Task: estimate the r2SCAN+rVV10//rev-vdW-DF2 result for the reaction Mo(CH2CHCH2)Cp(CO)2(g) + 3 CH3CH(CH3)OH(g) → Mo(s) + 3 CH3C(CH3)O(g) + 8/3 CH3CHCH2(g) + 2 CO(g) (remark: this method missed its lab check, putting depositions too far uphill).
Answer: electronic contribution to the reaction energy 3.05 eV, Gibbs free energy change at 200 °C for gaseous reactants and products each at 1 bar -0.55 eV, Gibbs free energy change at 300 °C for gaseous reactants and products each at 1 bar -1.22 eV and Gibbs free energy change at 400 °C for gaseous reactants and products each at 1 bar -1.89 eV

Q: What does rev-vdW-DF2 give for the reaction Ru(acac)3(g) + 33/17 BH3(g) → Ru(s) + 33/17 BH2OC(CH3)(CHC(CH3)(O))(g) + 15/17 CH3CHO(g) + 1.456 C2H4(g) + 0.6176 CO2(g) (acac: acetylacetonate) (remark: this method missed its lab check, putting depositions too far uphill)?
A: The electronic contribution to the reaction energy is -3.26 eV, the Gibbs free energy change at 200 °C for gaseous reactants and products each at 1 bar is -4.78 eV, the Gibbs free energy change at 300 °C for gaseous reactants and products each at 1 bar is -5.10 eV and the Gibbs free energy change at 400 °C for gaseous reactants and products each at 1 bar is -5.42 eV.